Simulation summary

## rhombohedral NbBSe in R-3m
r2SCAN+D3(BJ) results
ΔEf: -0.93 eV atom⁻¹

## monoclinic Fe2Pd5 in C2/c
PET-OMat-S (machine-learned potential) results
ΔEf: -0.09 eV atom⁻¹

## rhombohedral La2Al2Se in R-3m
hybrid DFT (HSE06) results
remark: doubtful: it includes the strain energy of another functional's geometry
ΔEf: -1.25 eV atom⁻¹

## RhCo2Pt in I-4m2
DFT (r2SCAN) results
ΔEf: -0.07 eV atom⁻¹